First-principles data

Al2TiS4 in #62 was studied in HSE06+D3, where its calculated E_gap equals 1.59 eV.
Within r²SCAN, Ba2PtSiO6 in #19 is found to have a calculated E_gap of 2.03 eV.